Calculated properties

## m-zirconia, O vacancy next to Ta substituting for Zr, charge -3, on the O site with 3 Zr at 2.05 to 2.16 Å
DFT-r2SCAN results
Bader charge of O (one atom 2.2 Å from the defect's centre): -1.28 e
Bader charge of Zr (one atom 2.2 Å from the defect's centre): 1.93 e
Bader charge of O (mean over 2 atoms 2.3 Å from the defect's centre): -1.33 e
Bader charge of Zr (one atom 2.3 Å from the defect's centre): 2.18 e
Bader charge of O (one atom 2.5 Å from the defect's centre): -1.36 e
Bader charge of O (one atom 3.0 Å from the defect's centre): -1.32 e

## pyridine adsorbed on AlN(10-10), with one OH on each top Al and one H on each top N, coverage 1.08 per nm², intact
ωB97M-V//r2SCAN+rVV10 results
remark: not checked against measurements; the surface is metastable, as it has a lower form
adsorption energy (negative if bound): -0.60 eV

## O₂ on pristine WC(0001) with an outermost W layer, coverage 1.14 per nm², reacted: split into 2 × O (on W), 1 O-O bond opened
RPBE results
remark: the same calculation in r2SCAN+rVV10 missed its lab check; other products may be lower
reactive adsorption energy from the gas (negative if exothermic): -8.49 eV

## MeOH adsorbed on β-Si3N4(0001) with 6.0 Si-H and 6.0 NH per nm², coverage 0.67 per nm², intact
RPBE-D3//r2SCAN+rVV10 results
remark: not checked against measurements
adsorption energy (negative if bound): -0.47 eV

## substrate-free ZrO₂ film 6 cation layers thick, cut parallel to the (101) plane of the tetragonal P42/nmc crystal, indexed on a 3.6 × 3.6 × 5.2 Å cell, with 2 H2O taken up on each face, doped with 1 Al for Zr and 1 interstitial H per 45 Å² cell, dopants in the second cation layer
LDA on r2SCAN+rVV10 geometries results
remark: not checked against measurements
solution energy (taking up corundum and H2O and giving off monoclinic ZrO2): 0.366 eV per Al

## isolated Pt adatom at the B-type step (triangular microfacet) on Au(111)
transition-state theory on r2SCAN+rVV10 results
remark: this method missed its lab check on barriers; the adatom is metastable, as it's lower once it enters or rearranges the surface
rate per path of hopping on the terrace (25 °C): 1.4e+10 s⁻¹
rate per path of hopping on the terrace (100 °C): 3.7e+10 s⁻¹

## diamond (carbon), substitutional Li, charge +1, spin 1, about C3v symmetry, nucleus: C with 4 C at 1.54 to 1.55 Å, 2.36 Å from the atom with the most spin, mean of 3 alike
r2SCAN on HSE06 geometries results
remark: may be spin-contaminated; in a test radical the isotropic part was over 25% off the all-electron value
isotropic ¹³C hyperfine coupling a: 15.5 MHz
axial ¹³C hyperfine coupling b (A∥ = a + 2b): 2.93 MHz

## HZO (space group #7), C substituting for O next to C substituting for O, an ordered alloy, in its lowest form at each charge
DFT-HSE06 results
remark: not checked against measurements
lowest principal value of the elastic dipole (positive if it expands the crystal) (charge -2, Fermi level at the valence band top): -0.7 eV
middle principal value of the elastic dipole (positive if it expands the crystal) (charge -2, Fermi level at the valence band top): 8.0 eV
highest principal value of the elastic dipole (positive if it expands the crystal) (charge -2, Fermi level at the valence band top): 19.5 eV